With r2SCAN, we obtain for a (100)-oriented In6Sc5Zr surface [Immm, no. 71] (In6Sc5Zr termination above In6Sc5Zr) a surface energy of 1.11 J/m².